Task: estimate the harmonic transition-state theory on r²SCAN+rVV10//rev-vdW-DF2 result for the decomposition of surface-bound HCHO to surface-bound CH2 and O on Ir(111) with 7.8 coadsorbed Cl atoms per nm² (1.03 nm² cell) (remark: the same calculation in rev-vdW-DF2 missed its lab check on clean surfaces' barriers; the layer rearranges into a higher form than its reference, and a lower one may exist; an adsorbed state may be short-lived; the barrier may be too high, as the path starts above the reactants' lowest state; the search may have missed a lower arrangement of the layer; a lower path, on which other bonds change too, may exist).
Answer: log10 of the forward rate constant in s⁻¹ (200 °C) -11.7, log10 of the forward rate constant in s⁻¹ (300 °C) -7.5 and log10 of the forward rate constant in s⁻¹ (400 °C) -4.4